Calculated properties

compound; symmetry; method; onset of direct absorption at 1 per μm [eV]; computed onset above band gap [eV]; onset of direct absorption at 10 per μm [eV]; direct absorption at 589 nm [per μm]; efficiency of an ideal solar cell 0.5 μm thick by direct absorption [%]
SrZn2F6; P-31m; r2SCAN shifted to the HSE06 gap; 7.95; 0.82; 8.93; 0.00; 0.0